First-principles data

When the O$_{i}$ defect in ordered Ga$_{0.25}$Al$_{0.75}$P [#215] (alloy with ordered site occupancies) is calculated with r2SCAN, the Bader charge of the O atom (defect charge 0) is -1.65 e and the Bader charge of the O atom (defect charge -2) is -1.73 e.